Computed values

DD-PBE0 on HSE06 geometries gives a N substitutional on O (N_{O}) in wurtzite zinc oxide (charge +1, spin 1, about C1 symmetry, nucleus: Zn with 3 O at 1.92 Å and 1 N at 2.19 Å, 2.19 Å from the atom with the most spin, mean of 2 alike) (remark: this charge is never the stable one) a CQ(⁶⁷Zn) of 47.1 MHz and a Voronoi atomic spin population ρ of 0.052 electrons. r2SCAN-D4//PBE0-D3(BJ) predicts that the gas-phase reaction InH2 → InH + H (remark: not checked against measurements) has an enthalpy of bond dissociation at 298 K of 158.0 kJ/mol. ωB97M-V/SMD//B3LYP-D4 gives the second intermediate in the aqueous cleavage of the Si-O bond of SiF3-OSi(OH)3 (a cluster model of SiO2) by water (helped by ethylenediamine) (3 further explicit waters, etchant at 1 mol/L, associative path; at this point: adduct) a Wiberg bond index of the Si–O bond to the leaving group of 0.69, an IAO charge on the central Si atom of 2.00 e and an IAO atomic charge on the departing O atom of -1.03 e. transition-state theory on rev-vdW-DF2//r2SCAN+rVV10 (no better than guessing on published processes) predicts that the initial uptake of tetrakis(dimethylamido)molybdenum after the inhibitor acetylacetone (enol) (100 Pa; a layer with a one-molecule gap in each cell wherever it stays) on bare Mo(110) against amorphous Si3N4 having 4.3 NH2 and 4.3 NH sites per nm² (precursor at 10 Pa) (remark: this method missed its lab check on sticking probabilities; first steps on ideal surfaces, not a film's selectivity; one patch of a glass that a learned potential made; the reference surface relaxed to a lower form; the slab has a lower form; this approach missed its lab check on selectivity; uptake on Mo(110) may be too high) has a lg of the substrate-to-substrate uptake rate ratio, Mo(110) divided by Si3N4, T = 150 °C of -3.5, a lg of the substrate-to-substrate uptake rate ratio, Mo(110) divided by Si3N4, T = 250 °C of -3.3 and a lg of the substrate-to-substrate uptake rate ratio, Mo(110) divided by Si3N4, T = 350 °C of -3.2. HSE06 on r2SCAN geometries predicts that an O atom (bonded to 1 In, 1 Ga and 1 Zn at 1.84 to 2.10 Å) in In-Ga-Zn oxide (amorphous, 2:1:1 metal atomic ratio) (defect-free, quenched sample 2) (remark: such values missed their lab check; a learned potential made the glass) has a C_Q (e²qQ/h) of ¹⁷O of 4.85 MHz. HSE06 predicts that substitutional Si on an Ga site with added H near the amorphous HfO2/amorphous InGa3Zn2O8 interface (3.0 Å into the amorphous InGa3Zn2O8 from interface 1) (remark: one site in one model; not checked against measurements) has an Eb (positive if bound) vs. interstitial H 4.9 Å into amorphous InGa3Zn2O8, EF at the valence band maximum of amorphous InGa3Zn2O8 of -0.06 eV, a H binding energy relative to interstitial H 4.9 Å into a-InGa3Zn2O8, positive if bound, EF at midgap of a-InGa3Zn2O8 of -0.06 eV and a H binding energy relative to interstitial H 4.9 Å into a-InGa3Zn2O8, positive if bound, EF at the CBM of a-InGa3Zn2O8 of -0.06 eV. harmonic transition-state theory on rev-vdW-DF2 gives the reaction Al(CH3CH(CH3)O)(CH3)2* → Al(CH3CH(CH3)O)(CH3)* + CH3* on Al-terminated Al3Ti(110) (remark: this method missed its lab check on barriers; no saddle, as the path falls straight to the products; a reactant or product has no intact minimum) a base-10 logarithm of the per-site reverse rate constant in s⁻¹ at 300 °C and unit coverages of 11.3. r²SCAN gives H impurity at the hcp Ru (10-12)[1-210] symmetric tilt GB (1.46 solute atoms per nm²) (remark: this method missed its lab check) a most negative segregation energy among the sites, from the most stable site in bulk Ru (negative = attractive) of -0.09 eV. DD-RSH-CAM predicts that interstitial Al in WO3 (P21/c) (remark: a lower state may be missing; a less sure level; this method missed its lab check) has a transition level ε(3+/2+) measured from the VBM of 3.48 eV and a transition level ε(3+/2+) measured down from the CBM of 0.39 eV. HSE06 on r2SCAN geometries predicts that a Ga atom (bonded to 4 O; 2.74 Å from the defect) at interstitial H (charge +1; as a hydroxyl; nearest metals Ga at 2.5 Å, Ga at 2.7 Å, In at 2.7 Å, In at 2.7 Å and Ga at 2.8 Å) in non-crystalline In-Ga oxide of metal composition In:Ga = 1:1 (remark: such values missed their lab check; a learned potential made the glass) has a C_Q(⁷¹Ga) of 31.3 MHz. LAK ΔSCF on r2SCAN geometries gives a Ga atom (neighbours O at 1.79, 1.85 and 1.86 Å; H at 1.61 Å; nearest metal Zn at 2.97 Å; 1.61 Å from the defect) at an O vacancy holding one H (charge +1; as H on metal; the missing O was bonded to 2 Ga and 1 Zn; nearest metals Ga at 1.8 Å, Zn at 2.0 Å, Ga at 2.8 Å, In at 2.9 Å and In at 3.4 Å) in non-crystalline InGaZnO4 (remark: not checked against measurements; a learned potential made the glass; includes a lasting rearrangement of the glass; without the cell's charged background, about 0.2 eV higher per unit of positive charge) a Ga 2p XPS binding energy shift vs. the mean over Ga atoms in the defect-free film of -0.16 eV. rev-vdW-DF2 gives AlF2I(a) → AlF2(a) + I(a) on NiAl(110)-Al/Ni (remark: this method puts whole depositions too far uphill; a bond is so stretched that an adsorbate may be little more than its pieces) a ΔE of reaction with adsorbates at infinite separation of -0.07 eV. PBEsol (partly with r2SCAN force constants) + T-matrix and Boltzmann transport gives Be on Zn's site in zinc-blende ZnSe (F-43m) (neutral, 1e20 defects/cm³) (remark: the same calculation in r2SCAN missed its lab check; a lower structure may have been missed; this charge state may not be the stable one) a mean phonon relaxation rate due to defect scattering at 0.5 THz of 0.027 ns⁻¹, a mean phonon relaxation rate due to defect scattering at 1 THz of 0.63 ns⁻¹, a mean phonon relaxation rate due to defect scattering at 1.5 THz of 5.3 ns⁻¹, a mean phonon relaxation rate due to defect scattering at 2 THz of 23 ns⁻¹ and a mean phonon relaxation rate due to defect scattering at 3 THz of 81 ns⁻¹. transition-state theory on r2SCAN+rVV10 gives the reaction O-H* + HfCp(NMe2)3 → O-Hf(C5H5)(NMe2)2* + HNMe2 (HfCp(NMe2)3 = (cyclopentadienyl)tris(dimethylamido)hafnium) at a full inhibitor layer of methanethiol (bound by MeSH + OH* → CH3S* + H2O; 3.3 per nm²), less one molecule per cell, on a-HfO2 (6.7 OH/nm²) (1.19 nm² cell, gas at 10 Pa) (remark: not checked against measurements; one patch of a glass that a learned potential made; with estimated vibrations) an Arrhenius activation energy of the reaction from the adsorbed state at 250 °C of 0.42 eV, a log10 of the frequency factor for reaction of the adsorbed molecule in s⁻¹ at 250 °C of 10.4, a log10[k(250 °C)/s⁻¹] for the adsorbed precursor state reacting of 6.4 and a log10 γ (γ = reaction probability per collision) at 250 °C of -1.9. a collision-limit estimate on ωB97M-V//PBE0-D3(BJ) with Lindemann falloff predicts that the gas-phase reaction AlH2(CH3CH(CH3)O) → AlH(CH3CH(CH3)O) + H (remark: not checked against measurements) has a log k upper limit (base 10, k in s⁻¹) at 300 °C and 100 Pa N2 of -16.1. B2GP-PLYP-D3(BJ)//ωB97X-D3(BJ) gives the SeBr + O channel of gas-phase SeOBr dissociation (remark: not checked against measurements) a bond dissociation energy at 0 K of 3.78 eV. scalar-relativistic r2SCAN gives an isolated neutral Tl–Tl atom pair (lowest electronic state found, head-on collision, by centre-of-mass energy) (remark: not checked against measurements) a r_min at 300 eV of 1.075 angstrom, a r_min at 1000 eV of 0.814 angstrom and a r_min at 3000 eV of 0.608 angstrom. B2GP-PLYP-D3(BJ)//ωB97X-D3(BJ) predicts that gaseous Si(NCO) (name: (isocyanato)silicon) (remark: not checked against measurements) has an IP_vert of 7.04 eV, an adiabatic ionisation energy of 6.87 eV, a vertical electron affinity EA_v of 1.06 eV, an EA_adiab of 1.22 eV and a negative-ion vertical detachment energy of 1.36 eV. HSE06 predicts that an O vacancy with added NH near the interface of amorphous HfO2 on amorphous In2O3 (2.0 Å into the amorphous HfO2 from interface 1) (remark: one site in one model; the passivant doesn't stay bonded at the defect) has an integrated spin density in charge state +4 of 2 μ_B and a highest Hirshfeld atomic spin density, on N, q = +4 of 1.05 μ_B. harmonic transition-state theory on r2SCAN+rVV10//rev-vdW-DF2 predicts that dissociation of adsorbed Ir(CH2CHCH2)3 into adsorbed Ir(CH2CHCH2)2(CH2CCH2) and an adsorbed H atom on Si-terminated IrSi(011) (axes b < a < c) (remark: the same calculation in rev-vdW-DF2 missed its lab check on barriers) has a log10(kf/s⁻¹) at 200 °C of 1.1, a log10(kf/s⁻¹) at 300 °C of 3.3, a log10(kf/s⁻¹) at 400 °C of 4.8, a base-10 logarithm of the per-site reverse rate constant in s⁻¹ at 300 °C and unit coverages of -11.5 and a log10 of the reaction probability per gas-surface collision at 300 °C of 0.0. rev-vdW-DF2 with HSE06 band edges predicts that Er on Ga's site in wurtzite GaN (P63mc) (with the pure elements as reservoirs) (remark: the guest's 4f shell is frozen; not checked against measurements) has a formation energy for EF in the middle of the band gap of -0.84 eV and a thermodynamically stable charge state at EF = E_VBM + Eg/2 of 0.00 e. ωB97X-D3(BJ) gives gaseous TiCl3(OEt)⁺ (doublet, cation of: trichloro(ethoxo)titanium) (remark: the ion is at best metastable) a shortest centre–ligand Ti–Cl bond distance of 2.118 angstrom, a maximum centre-to-ligand Ti–Cl distance of 2.125 angstrom, an internuclear separation R(Ti–O) of 1.966 angstrom, a Cl–Ti–Cl angle of 113 °, a smallest Cl–Ti–O bond angle of 105 ° and a max. bond angle Cl-Ti-O of 109 °. r2SCAN molecular dynamics predicts that one impact of a neutral 25 eV Ar atom on amorphous SiO2 with 1.4 free OH per nm² (incident along the normal, aimed at a point 0.1 Å from the highest Si atom, on a line that passes 1.28 Å from O at the top and 1.96 Å from H 0.1 Å above the top, slab at 0 K, depths below the host's highest atom, negative above it) (remark: one trajectory, not a mean; a learned potential made the glass) has a depth z of the projectile 1.2 fs into the simulation of -3.07 angstrom, a depth z of the projectile 7.1 fs into the simulation of -2.42 angstrom, a depth z of the projectile 13.1 fs into the simulation of -1.78 angstrom, a depth z of the projectile 19.4 fs into the simulation of -1.13 angstrom, a depth z of the projectile 28.3 fs into the simulation of -0.49 angstrom and a depth z of the projectile 49.3 fs into the simulation of -0.58 angstrom. r2SCAN+rVV10 gives initially bare rutile TiO2(110), after replacing 7.8 O per nm² by 2 F each (1.15 nm² cell) (remark: a rebuilt layer, which a real surface needn't reach; sensitive to the slab's thickness) a number of back bonds broken in the simulation cell of 4.